Simulation summary

| crystal | symmetry | case | method | remark | log10 of the equilibrium pairing constant (the pairs' concentration over the product of the lone atoms', all per host atom, in dilute solution at 100 °C) | log10 of the equilibrium pairing constant (the pairs' concentration over the product of the lone atoms', all per host atom, in dilute solution at 400 °C) |
|---|---|---|---|---|---|---|
| Ru | P63/mmc | W-N pair (W on Ru's site and interstitial N), 96-site supercell | RPBE on rescaled r2SCAN geometries | not checked against measurements; only an order of magnitude, with no vibrational entropy | 5.0 | 3.1 |